1. short-circuited TiN(111)/wz-Al0.67Sc0.33N(0001)/TiN(111) heterostructure with each electrode terminated by its Ti plane, 8 cation planes thick, ordered alloy with zigzag chains of the rarer cation, at -2% biaxial strain, rock-salt TiN strained to fit the film, abrupt single-domain model, planes counted from the interface that the polarization points away from: r²SCAN+rVV10 (remark: not checked against measurements; the electrode is strained by up to 7.5%) out-of-plane polar offset Δz(cation–anion) at cation plane 7 0.59 angstrom, out-of-plane polar offset Δz(cation–anion) at cation plane 8 0.63 angstrom
2. a shorted capacitor of wurtzite GaN (0001) between MoSi2(110) electrodes, 8 cation planes thick, tetragonal MoSi2 strained to fit the film, single domain, planes counted from the interface that the polarization points away from: r²SCAN+rVV10 (remark: not checked against measurements; the electrode is strained by up to 5.8%; an electrode reconstructed; an interface reacted) out-of-plane polar offset Δz(cation–anion) at cation plane 7 0.65 angstrom, out-of-plane polar offset Δz(cation–anion) at cation plane 8 0.42 angstrom
3. short-circuited Hf/wz-AlN/Hf heterostructure with all layers (0001)-oriented, 8 cation planes thick, hcp Hf strained to fit the film, single domain, planes counted from the interface that the polarization points away from: r²SCAN+rVV10 (remark: not checked against measurements; an interface reacted) out-of-plane polar offset Δz(cation–anion) at cation plane 7 0.59 angstrom, out-of-plane polar offset Δz(cation–anion) at cation plane 8 0.62 angstrom
4. tetragonal-phase (P4mm) PbTiO3(001) with RuO2-terminated SrRuO3(001) top and bottom contacts shorted together, 17 cation planes thick, ending in PbO, at -2% biaxial strain, cubic perovskite SrRuO3 strained to fit the film, abrupt single-domain model, planes counted from the interface that the polarization points away from: r²SCAN+rVV10 (remark: not checked against measurements) out-of-plane polar offset Δz(cation–anion) at cation plane 7 0.49 angstrom, out-of-plane polar offset Δz(cation–anion) at cation plane 8 0.38 angstrom, out-of-plane polar offset Δz(cation–anion) at cation plane 9 0.48 angstrom, out-of-plane polar offset Δz(cation–anion) at cation plane 10 0.38 angstrom, out-of-plane polar offset Δz(cation–anion) at cation plane 11 0.48 angstrom, out-of-plane polar offset Δz(cation–anion) at cation plane 12 0.38 angstrom
5. wurtzite Al0.67Sc0.33N(0001) capacitor with short-circuited Pt(111) electrodes, 8 cation planes thick, ordered alloy with zigzag chains of the rarer cation, fcc Pt strained to fit the film, abrupt single-domain model, with 2/3 N added for each outermost cation at its top interface, polarized toward the top interface, planes counted from the interface that the polarization points away from: r²SCAN+rVV10 (remark: not checked against measurements) out-of-plane polar offset Δz(cation–anion) at cation plane 7 0.52 angstrom, out-of-plane polar offset Δz(cation–anion) at cation plane 8 0.56 angstrom
6. a shorted capacitor of tetragonal (P4mm) KNbO3 (001) between Rh-ended RhAl(001) electrodes, 17 cation planes thick, ending in NbO2, CsCl-type RhAl strained to fit the film, abrupt single-domain model, planes counted from the interface that the polarization points away from: r²SCAN+rVV10 (remark: not checked against measurements; the electrode is strained by up to 5.6%) out-of-plane polar offset Δz(cation–anion) at cation plane 7 0.13 angstrom, out-of-plane polar offset Δz(cation–anion) at cation plane 8 0.08 angstrom, out-of-plane polar offset Δz(cation–anion) at cation plane 9 0.13 angstrom, out-of-plane polar offset Δz(cation–anion) at cation plane 10 0.08 angstrom, out-of-plane polar offset Δz(cation–anion) at cation plane 11 0.13 angstrom, out-of-plane polar offset Δz(cation–anion) at cation plane 12 0.08 angstrom
7. ferroelectric Pca2_1 Hf0.5Zr0.5O2(111) film sandwiched between Ru(0001) electrodes under short-circuit conditions, 8 cation planes thick, ordered alloy, hcp Ru strained to fit the film, abrupt single-domain model, polarization counted from cubic fluorite, planes counted from the interface that the polarization points away from: r²SCAN+rVV10 (remark: not checked against measurements) out-of-plane polar offset Δz(cation–anion) at cation plane 7 0.18 angstrom, out-of-plane polar offset Δz(cation–anion) at cation plane 8 0.22 angstrom
8. a shorted capacitor of wurtzite Al0.75Sc0.25N (0001) between Cr(111) electrodes, 8 cation planes thick, ordered alloy with zigzag chains of the rarer cation, bcc Cr strained to fit the film, abrupt single-domain model, planes counted from the interface that the polarization points away from: r²SCAN+rVV10 (remark: not checked against measurements; the electrode is strained by up to 7.1%; an electrode reconstructed) out-of-plane polar offset Δz(cation–anion) at cation plane 7 0.57 angstrom, out-of-plane polar offset Δz(cation–anion) at cation plane 8 0.60 angstrom